Calculated properties

* C2H7BaO8P (P21/c): r2SCAN+rVV10 nearest neighbours (H–O) 0.98 Å, nearest neighbours (H–C) 1.10 Å, nearest neighbours (C–O) 1.25 Å, nearest neighbours (P–O) 1.50 Å, nearest neighbours (Ba–O) 2.69 Å
* MgAgAu2 (Pmmn): r²SCAN states at Fermi level with spin-orbit coupling 0.25 per eV per atom